| crystal | space group | observed | functional | formation energy [eV per atom] |
|---|---|---|---|---|
| cubic strontium titanium oxide | - | formation enthalpy = -1672.4 kJ/mol (298 K) | revPBE+D3 | -3.14 |
| BaHo2CuO5 | Pnma | - | B3LYP | -2.99 |